We ran PBEsol+DMFT on WRu₂Si (110) (P4/mmm, tetragonal) (4.0 Å film) and found that its largest long-lived d-shell local moment in the paramagnetic state is 0.166 μB, its maximum equal-time d-shell moment is 1.508 μB and its quasiparticle mass enhancement factor m*/m_b is 1.141.

In experiments on CdSe (phase not stated), the ionisation energy is 6.62 eV (photothreshold). We ran DFT (PBEsol) on CdSe (001) (P4₂/mnm, tetragonal) (10.8 Å film) and found that its valence band maximum below the vacuum level is 5.61 eV.

When a 2D form of H₃CdSI₃ (P1, triclinic) (4 layers) is calculated with HISS (remark: doubtful), the electron affinity (EA) is 2.85 eV.

We ran DFT (PBEsol) on Hf₃TiPd₂ (110) (P4mm, tetragonal) (6.8 Å film) and found that its γ_surf is 2.10 J/m^2.

We ran r2SCAN+rVV10 on K3ScF6 (C2/m) and found that its mean atomic volume is 16.9 Å^3/atom.

When a neutral Al-on-V antisite in V2Al3 (C2/m) (30-atom cell) is calculated with mBEEF, the density of states within about 0.4 eV of the Fermi energy is 0.453 states/eV per atom.

When a Ti dopant on a Se site (Ti_Se) (site 3 of 3) in ZrSe₃ (P2₁/m, monoclinic) (1 in 24) is calculated with HSE06+D3(BJ), the density of states within about 0.4 eV of the Fermi energy is 0.150 states/eV per atom, the spin polarisation of the electronic states near the Fermi level is 0.02 %, the net μ_spin per cell is 2 μB and the largest on-site spin moment is 1.206 μB.

When Ba2Zn2SeS3 (Pm) is calculated with hybrid DFT (HSE06), the formation energy referenced to the P42/m phases of BaZnSe₂ and BaZnS₂ is 0.286 meV/atom.

When MgPd₂Ga (110) (Fm-3m, cubic) (8.7 Å film) is calculated with DFT (LDA), the density of states within about 0.2 eV of the Fermi energy is 0.427 states/eV per atom.

When the (100) surface of SrMgZn2F8 (Cmmm) (10.1 Å film) is calculated with WC, the electron affinity (EA) is 4.35 eV.

When Au6Ag15Zn10Ni2 (P1) (far pair) is calculated with PET-OMAD-S (machine-learned potential), the pair binding energy (negative = bound) is -0.025 eV.

When the (001) surface of K4InBr5 (I4/m) (9.8 Å film) is calculated with DFT (r2SCAN), the γ_surf is 0.12 J/m^2.

When a Sb dopant on an As site (Sb_As) in CdSnPAs (I2₁2₁2₁, orthorhombic) (1 in 8) is calculated with DFT (r2SCAN), the substitution energy E_sub is 0.47 eV.

We ran DFT (r2SCAN) on a neutral In-on-Nb antisite defect (In_Nb) in Mg₂NbRh₄In (P4/mmm, tetragonal) (32-atom cell) and found that its average outward relaxation of the first-neighbor shell around the defect is 0.068 Å and its maximum change in position of a host atom is 0.072 Å.

We ran HISS+SOC on BaCaAs₂ (P-6m2, hexagonal) and found that its computed bandgap is 0.63 eV.

When InTeS (010) (Cmcm, orthorhombic) (13.8 Å film) is calculated with DFT (r2SCAN) (remark: doubtful: it includes the strain energy of another functional's geometry), the γ_surf is 0.55 J/m^2.

When HfCo₄Ge₆ (100) (I-42m, tetragonal) (9.2 Å film) is calculated with hybrid DFT (HSE06) (remark: doubtful: it includes the strain energy of another functional's geometry), the γ_surf is 1.78 J/m^2.

We ran r2SCAN+D3(BJ)-ATM on Ca₂ZrO₄ (010) (Pbam, orthorhombic) (14.7 Å film) and found that its γ_surf is 1.43 J/m^2.

We ran HSE12 on MnPd₃Al₄ (110) (P4/mmm, tetragonal) (4.2 Å film) (remark: doubtful: it includes the strain energy of another functional's geometry) and found that its γ_surf is 1.15 J/m^2.

We ran hybrid DFT (HSE06) on InGaPAs (Pmm2, orthorhombic) and found that its computed smallest direct gap is 1.112 eV.

When the (11-20) surface of CuHfNS (R-3m) (3.6 Å film) is calculated with DFT (r2SCAN), the mean distance to the closest neighbouring atom is 2.084 Å, the geometric slab thickness excluding atomic radii is 2.401 Å and the min. internuclear distance is 2.001 Å.

We ran DFT (r2SCAN) on a (11-20) slab of LaY₄Al₂ (about 8 Å thick (on the ordered crystal's own axes), with Ga for the outermost Al) and found that its E_vac − E_F is 3.38 eV.

When a Mg dopant on a W site (Mg_W) in WAl₅ (P6₃22, hexagonal) (1 in 8) is calculated with DFT (r2SCAN), the length of lattice vector a is 4.883 Å, the lattice parameter c is 8.902 Å, the avg. dopant–NN distance (12 neighbors) is 2.851 Å and the volumetric strain based on volume per atom is 1.376 %.

We ran DFT (LDA) on a neutral Al-on-Mo antisite defect (Al_Mo) in Mo₂Al (P-3m1, trigonal) (27-atom cell, Al-rich) (remark: doubtful: it includes the strain energy of another functional's geometry) and found that its energy of formation is -0.19 eV.